DFT results

We ran DFT-r2SCAN on Cr6PdPtN2 (space group Fm-3m) and found that its ΔEf is -0.10 eV/atom.
We ran PET-OMAD-S (machine-learned potential) on Mg3Hf5ZrIn3 (space group P-1) and found that its transverse acoustic velocity vT in polycrystalline form is 1.980 km s⁻¹ and its θD from elastic constants is 239.8 K.
We ran r²SCAN+SOC on LuYRu2Si2 (space group P4mm) and found that its N(E) within ~0.2 eV of EF is 0.543 states/eV per atom.
When Cs2SeCl4Br2 (space group I4/mmm) is calculated with DFT-HSE06, the ΔEf is -1.15 eV/atom.